CaNi2As2(100) surface [I4/mmm], 4.1 Å film
functional: PW91
electron work function: 4.8 eV

GeSb2Se4, substitutional As on the Se site (As_Se) (site 4 of 4) in a sheet, 1 in 16
functional: r²SCAN+rVV10
remark: doubtful
electron work function: 5.1 eV

In3AsSb2(11-20) surface [P-3m1], 4.1 Å film
functional: DFT (r2SCAN)
electron work function: 4.3 eV

MoW5 [Cmmm], (010) surface, 13.5 Å film
functional: DFT (PBE)
electron work function: 4.8 eV

WMoSi4, (010) film, about 8 Å thick ({001} on the underlying tetragonal axes)
functional: DFT (PBE)
electron work function: 4.4 eV

BiInSe3, neutral vacancy on the In sublattice (V_In) in a sheet, 20-atom cell
functional: hybrid DFT (HSE06)
remark: doubtful
electron work function: 6.3 eV

NiCu2, (010) film, about 7 Å thick, with Au for the outermost Cu
functional: PBEsol+SOC
electron work function: 5.3 eV

SnCuS2 [P4mm], sheet, 1 layer
functional: rSCAN
remark: doubtful
electron work function: 4.8 eV

Hf2CO(10-10) surface [R-3m], 4.7 Å film
functional: DFT (PBE)
electron work function: 3.8 eV

FeCoNi(11-20) surface [P3m1], 6.2 Å film
functional: rev-vdW-DF2
electron work function: 4.6 eV

PdInSn2 [P-3m1], (11-20) surface, 4.5 Å film
functional: DFT (PBE)
electron work function: 4.4 eV

GdPd2P2(100) surface [I4/mmm], 8.2 Å film
functional: DFT (PBE)
electron work function: 4.0 eV